Within HSE06 on r²SCAN geometries, an O atom (bonded to 2 In and 2 Zn; 2.83 Å from the defect) at an O vacancy holding one H (charge +1; as H on metal; the missing O was bonded to 1 In and 3 Zn; nearest metals Zn at 1.9 Å, Zn at 1.9 Å, Zn at 1.9 Å, In at 2.4 Å and Zn at 3.4 Å) in In-Ga-Zn oxide (amorphous, 1:1:4 metal atomic ratio) (remark: such values missed their lab check; a learned potential made the glass) is found to have a ¹⁷O C_Q of -3.65 MHz.

Within r²SCAN, an O atom (bonded to 1 In, 1 Ga and 1 Zn; 3.72 Å from the defect) at interstitial H (charge +1; as a hydroxyl; nearest metals Ga at 2.4 Å, Ga at 2.6 Å, In at 2.7 Å, In at 2.8 Å and In at 2.8 Å) in InGaZnO4 in the amorphous state (remark: such values missed their lab check; a learned potential made the glass) is found to have a ¹⁷O C_Q of 4.62 MHz and an EFG asymmetry parameter η of 0.65.

Within r²SCAN, an O atom (bonded to 3 Zn; 2.97 Å from the defect) at an O vacancy holding one H (charge -1; as H on metal; the missing O was bonded to 2 Ga and 2 Zn; nearest metals Ga at 1.3 Å, Zn at 1.8 Å, Zn at 2.0 Å, Zn at 3.1 Å and Ga at 3.6 Å) in amorphous In-Ga-Zn oxide (In:Ga:Zn = 1:3:6) (remark: such values missed their lab check; a learned potential made the glass; metals trap two of the electrons, and in HSE06 such forms are almost never as stable as charge +1; includes a lasting rearrangement of the glass) is found to have a ¹⁷O C_Q of 4.26 MHz and an EFG asymmetry parameter η of 0.47.

An O atom (bonded to 2 In and 1 Ga at 1.86 to 2.13 Å) in amorphous In-Ga-Zn oxide (In:Ga:Zn = 4:1:1) (defect-free, quenched sample 1) was studied in LAK on r²SCAN geometries (remark: such values missed their lab check; a learned potential made the glass), where its ¹⁷O C_Q equals 3.14 MHz.